Computed values

Compound  Space group  Case  Method  Remark  Result
W3Ta5  P4/mmm  ε = -2.4% along [001], all other strain components zero  r2SCAN meta-GGA  -  mean distance to the nearest neighbour 2.764 Å; shortest distance from Ta to its first shell of neighbours 2.754 Å; longest distance from Ta to its first shell of neighbours 3.248 Å
NiPtCo  P3m1  ε_biax = +3% in the (11-20) plane, all other strains zero  GGA-PBEsol  -  mean distance to the nearest neighbour 2.521 Å; shortest distance from Ni to its first shell of neighbours 2.470 Å; longest distance from Ni to its first shell of neighbours 2.737 Å
SrCuCrS3  Cmcm  spins up-up-down  GGA-PBEsol  -  mean distance to the nearest neighbour 2.402 Å
Co2Pt2Ni3  C2/m  +2.4% uniaxial strain along [010], other dimensions held  GGA-PBEsol  -  mean distance to the nearest neighbour 2.545 Å; shortest distance from Ni to its first shell of neighbours 2.540 Å; longest distance from Ni to its first shell of neighbours 2.632 Å
InAgTeS  I212121  ε = +2% along [100], all other strain components zero  r2SCAN meta-GGA  -  mean distance to the nearest neighbour 2.617 Å; shortest distance from Te to its first shell of neighbours 2.790 Å; longest distance from Te to its first shell of neighbours 2.818 Å
CdTi4C2As  P-6m2  using the Hf4CdC2As cell parameters  r2SCAN meta-GGA  -  mean distance to the nearest neighbour 2.421 Å; mean distance from the Ti site to its 3 nearest neighbours 2.233 Å
MgAg2SiS4  Pmn21  using the Ag2CdSiS4 cell parameters  r2SCAN meta-GGA  -  mean distance to the nearest neighbour 2.282 Å; mean distance from the Mg site to its 4 nearest neighbours 2.491 Å
Na2LiCu3C6  R32  on the lattice of Na2LiAu3C6  HSE06 hybrid DFT  -  mean distance to the nearest neighbour 1.752 Å; mean distance from the Cu site to its 2 nearest neighbours 1.973 Å
Zr2C3  Cmcm  using the Zr2B3 cell parameters  r2SCAN meta-GGA  -  mean distance to the nearest neighbour 1.906 Å; mean distance from the C site to its first shell of neighbours 2.053 Å
M-yttrium orthoniobate  -  under +1.12% shear between [100] and [010]  HSE06 hybrid DFT  -  mean distance to the nearest neighbour 1.942 Å; shortest distance from O to its first shell of neighbours 1.841 Å; longest distance from O to its first shell of neighbours 1.912 Å
ZnCu2Hf  P4/mmm  using the TiCu2Zn cell parameters  r2SCAN meta-GGA  -  mean distance to the nearest neighbour 2.536 Å; mean distance from the Hf site to its 12 nearest neighbours 2.770 Å
BiSn2Cu  P21/m  using the AgSn2Bi cell parameters  GGA-PBEsol  -  mean distance to the nearest neighbour 2.893 Å; mean distance from the Cu site to its 9 nearest neighbours 2.974 Å
GaYN2  P3m1  using the InGaN2 cell parameters  r2SCAN meta-GGA  -  mean distance to the nearest neighbour 1.999 Å; mean distance from the Y site to its 4 nearest neighbours 2.155 Å
hexagonal gadolinium(III) oxide  P-3m1  ε_biax = +1.6% in the (11-20) plane, all other strains zero  GGA-PBEsol  -  mean distance to the nearest neighbour 2.316 Å; shortest distance from Gd to its first shell of neighbours 2.245 Å; longest distance from Gd to its first shell of neighbours 2.641 Å
Nb5Cd2  I4/mmm  on the lattice of Nb5Au2  r2SCAN meta-GGA  -  mean distance to the nearest neighbour 2.799 Å; mean distance from the Cd site to its 14 nearest neighbours 3.084 Å
In2RuYb  Cmcm  using the YbNiIn2 cell parameters  r2SCAN meta-GGA  -  mean distance to the nearest neighbour 2.754 Å; mean distance from the Ru site to its 9 nearest neighbours 2.822 Å
Au5Ru  C2/m  -  r2SCAN meta-GGA  doubtful: the k-mesh, or the interpolation on it, may be too coarse  mean distance to the nearest neighbour 2.790 Å; lattice constant a 12.51 Å; lattice constant b 2.790 Å; lattice constant c 5.975 Å
Mn5Pt4  I4/mmm  using the Pt4Ni5 cell parameters  GGA-PBEsol  doubtful  mean distance to the nearest neighbour 2.480 Å; mean distance from the Mn site to its 12 nearest neighbours 2.581 Å
GaIn2Se2S  P3m1  under +3.6% shear between [1-100] and [0001]  r²SCAN+D3(BJ)  -  mean distance to the nearest neighbour 2.541 Å; shortest distance from Ga to its first shell of neighbours 2.494 Å; longest distance from Ga to its first shell of neighbours 2.617 Å
ZrTaPt8  Cmmm  on the lattice of ZrTaAu8  r2SCAN meta-GGA  -  mean distance to the nearest neighbour 2.845 Å; mean distance from the Pt site to its 12 nearest neighbours 2.950 Å
IrO2  P42/mnm  +4.5% shear strain between [110] and [001]  r2SCAN meta-GGA  -  mean distance to the nearest neighbour 1.959 Å; shortest distance from O to its first shell of neighbours 1.957 Å; longest distance from O to its first shell of neighbours 2.009 Å
Ga3Co2Mg2  C2/m  ε_biax = +2% in the (001) plane, all other strains zero  r2SCAN meta-GGA  -  mean distance to the nearest neighbour 2.470 Å; shortest distance from Ga to its first shell of neighbours 2.348 Å; longest distance from Ga to its first shell of neighbours 3.235 Å
Cu2LaSrGe12  I4/mmm  ε_biax = +1% in the (100) plane, all other strains zero  r2SCAN meta-GGA  -  mean distance to the nearest neighbour 2.608 Å; shortest distance from Cu to its first shell of neighbours 2.592 Å; longest distance from Cu to its first shell of neighbours 2.970 Å
Mo3Ti4  C2/m  ε_biax = +3% in the (100) plane, all other strains zero  r2SCAN meta-GGA  -  mean distance to the nearest neighbour 2.689 Å; shortest distance from Mo to its first shell of neighbours 2.620 Å; longest distance from Mo to its first shell of neighbours 2.837 Å